Task: estimate the DFT (r2SCAN) result for Au13Al5 (No. 12).
Answer: volume 16.9 A^3/atom

Task: estimate the r2SCAN+rVV10 result for SrIBr (No. 12).
Answer: volume 41.3 A^3/atom

Task: estimate the r2SCAN+rVV10 result for C11H14Cl3NO6 (No. 4).
Answer: volume 10.1 A^3/atom

Q: What does r2SCAN+U give for MgFeSnO4 (No. 74)?
A: The volume is 11.9 A^3/atom.